DFT results

According to r²SCAN, tetragonal LaIr₂Ge₂ (P4/nmm) has a density of states within about 0.4 eV of the Fermi level of 0.501 states/eV per atom. At the r2SCAN+SOC level, tetragonal HfNb₂Si₂ (P4/mbm) shows a density of states within about 0.2 eV of the Fermi level of 0.198 states/eV per atom. At the HSE06 level, the I_Se defect in B4 magnesium selenide (substituted fraction x = 1/36) shows a calculated widest gap near the Fermi level of 3.492 eV and a calculated gap between filled and empty levels of 0.000 eV. When undoped MgSe (zincblende, F-43m) is measured, the band gap is 4.0 eV. According to r²SCAN, monoclinic Cd₄ZnSe₄Te (C2) has a hole mass (harmonic mean over directions) of 0.259 m_e.